DFT results

HfTiAs2 (space group P-3m1); r2SCAN; mean Hf Bader volume 14.0 Å³; mean Ti Bader volume 10.6 Å³; mean As Bader volume 24.8 Å³
YbSi2 (space group I41/amd); r2SCAN; reflectance (λ = 450 nm) 47 %; reflectance (λ = 550 nm) 58 %; reflectance (λ = 633 nm) 60 %; reflectance (λ = 650 nm) 61 %
Ta₂Pt₃S₈ (space group Pbam); r2SCAN; first-order pressure coefficient of the electronic gap -86.2 meV/GPa; calculated hydrostatic deformation potential of the gap (dE_g/dlnV) 2.52 eV; calculated logarithmic volume derivative of the minimum direct bandgap 1.91 eV; bulk modulus B 29.2 GPa
HfTiMn (space group Imma); r2SCAN; mean Hf Bader volume 18.6 Å³; mean Ti Bader volume 14.2 Å³; mean Mn Bader volume 20.1 Å³
Rb₄RhSbCl₁₂ (space group P4/mmm); r2SCAN+rVV10; atomic volume 26.9 Å³/atom
LiBSe₂ (space group I4̄2d); r2SCAN shifted to the HSE06 gap; threshold energy for direct absorption of 1 per micrometer 4.16 eV; calculated offset of the absorption onset above the band gap 1.33 eV; threshold energy for direct absorption of 10 per micrometer 4.56 eV; direct-transition absorption coefficient α(589 nm) 0.00 per μm; ideal solar conversion efficiency of a 0.5 micron thick PV cell without phonon-assisted absorption 0.1 %
Ca₅Ag₄Zn (space group P4/mmm); r2SCAN; calculated bandgap 0.00 eV
Rb₂Li₂ZrTe₄ (space group C222); r2SCAN+rVV10; electron m* (∥ a) 0.78 mₑ; electron effective mass m_e* along the b direction 1.8 mₑ; electron effective mass m_e* along the c direction 2.3 mₑ